Computed values

With PET-OMat-S (machine-learned potential), we obtain for Co2TiSi2 (I4/mmm, #139) (remark: without LO-TO splitting) a maximum zone-center phonon frequency (no LO-TO splitting) of 528 cm^-1.
Calculations on Mg2RuH6 (Fm-3m, #225) (uniaxial [111] strain of +1%) with DFT-r2SCAN (remark: doubtful: two programs disagree under PBEsol) yield a harmonic average of the effective mass of holes over crystal directions of 6.965 m_0.
With DFT-r2SCAN, we obtain for Ba2MnB2O6 (C2/m, #12) (spins antiparallel between neighbouring (010) planes) a net magnetic moment μ of 0.0 μB per atom.
With vdW-DF2, we obtain for SrCuZnAs2 (F222, #22) (ordered, space group F222) (remark: doubtful: it includes the strain energy of another functional's geometry) an energy relative to the ordered I-4m2 structure of 0.626 meV per atom.
Calculations on RhNi7 (Fm-3m) (-0.8% biaxial strain in the (001) plane) with DFT-PBEsol yield a theoretical band-gap energy of 0.0 eV.
With BEEF-vdW, we obtain for Pt5Ti2Al7 (Cmmm, #65) an E_f of -0.8 eV atom⁻¹.
With DFT-PBEsol, we obtain for Ca3MgFe2O9 (P-3m1, #164) a net magnetic moment μ of 0.0 μB per atom.
Calculations on Y2AuCd (Fm-3m, #225) with DFT-HSE06 yield a theoretical band-gap energy of 0.0 eV.
With DFT-r2SCAN, we obtain for Ni2Au (P-3m1) a density of electronic states g(E) within roughly 0.2 eV on either side of the Fermi level of 0.962 states/eV per atom, a mean magnitude of the group velocity on the Fermi surface of 3.378 10⁵ m/s, a spin polarization near EF of -68.65 %, a G_VRH of 55.21 GPa, a Young's modulus (Voigt–Reuss–Hill average) of 150.2 GPa and an elastic tensor component C11 of 266.7 GPa.
Calculations on Ta5W4Mo (P4/mmm) with EAM (force field) yield a lowest ω_opt(Γ) (< 0 if imaginary) of 50.23 cm^-1.
With r2SCAN+D3(BJ), we obtain for SnTe2 (P21/c, #14) a theoretical band-gap energy of 0.4 eV.
With BEEF-vdW, we obtain for Zr2TiVS8 (P-3m1, #164) (at 2 GPa) a cell volume per atom of 20 Å³ per atom.
With DFT-r2SCAN, we obtain for RbIn2TiCl6 (R3, #146) (ε_biax = +0.75% in the (0001) plane) a density of electronic states g(E) within roughly 0.2 eV on either side of the Fermi level of 0.497 states/eV per atom, a spin polarization near EF of 100 % and a largest atomic spin magnetic moment of 0.817 Bohr magnetons.
Calculations on TaW3S5Te3 (P3m1, #156) (ε_biax = -2.25% in the (0001) plane) with r2SCAN+D3(BJ) yield a density of electronic states g(E) within roughly 0.4 eV on either side of the Fermi level of 0.220 states/eV per atom, a strain-induced change in total energy of 16.50 meV per atom and an average of the two in-plane principal stresses (tension taken as positive) of -5.834 GPa.
Calculations on TiFeNiZn (F-43m, #216) (at the lattice parameters of TiFeNiAl) with DFT-r2SCAN (remark: doubtful) yield a net magnetic moment μ of 0.2 μB per atom.
Calculations on CaZnGa3 (I-4m2, #119) with DFT-PBEsol yield a cell volume per atom of 19 Å³ per atom.